Calculated properties

Co3IrSi4 (space group R3, No. 146), +2% uniaxial deformation along [0001]
functional: rVV10
volume: 11.9 Å³ per atom

GaInSc2O6 (space group R3, No. 146), -0.75% uniaxial deformation along [11-20]
functional: DFT-PBE
volume: 11.8 Å³ per atom